1. TaTiPtSe6 (Cm), at 1 GPa: HSE06 computed bandgap 0.00 eV
2. MgPb₄S₂Se₃ (R3m): LDA computed E_g^dir 1.191 eV